First-principles data

## MgSn2Zn9O12 (P31m)
LDA results
remark: doubtful: it includes the strain energy of another functional's geometry
ΔH_mix relative to MgZn3O4 (P3m1) and SnZn3O4 (P3m1): 22.68 meV/atom